bare bixbyite In2O3(111), recoil ejection of O from the surface, O bonded to 4 In atoms of the slab and 1.36 Å lower than the highest atom, initial velocity along the outward normal, 1.78 nm² supercell, T = 0 K by HSE06 on r2SCAN geometries (remark: not checked against measurements) -> energy to remove a neutral O atom to infinity without relaxation 6.20 eV